| formula | space group | system | functional | remark | γ<sub>surf</sub> [J/m²] |
|---|---|---|---|---|---|
| V<sub>2</sub>CB | P4/mmm | (110)-oriented surface, 6.3 Å thick film | DFT (PBE) | - | 1.38 |
| Ag2F | P-3m1 | (10-10) surface, 5.0 Å film | DFT-LDA | - | 0.78 |
| TaB | Fm-3m | (001)-oriented surface, 13.8 Å thick film | DFT (PBE) | - | 2.15 |
| ordered Cd<sub>0.5</sub>Hg<sub>0.5</sub>Te | P3m1 | (11-20)-oriented surface, 9.2 Å thick film | PET-OMat-S (machine-learned potential) | - | 0.11 |
| Al<sub>5</sub>Cu<sub>2</sub> | P-1 | (010)-oriented surface, 17.0 Å thick film | PBE+D3(BJ) | doubtful: it includes the strain energy of another functional's geometry | 1.49 |
| GaIn<sub>4</sub>PAs<sub>4</sub> | I-4m2 | (100)-oriented surface, 4.2 Å thick film | MACE-MPA-0 (machine-learned potential) | - | 0.43 |
| chalcopyrite GaAgSe<sub>2</sub> | - | (110)-oriented surface, 8.6 Å thick film | DFT (PBE) | - | 0.26 |
| CdSb<sub>2</sub> | Pna2<sub>1</sub> | (100)-oriented surface, 17.0 Å thick film | r2SCAN meta-GGA | - | 0.26 |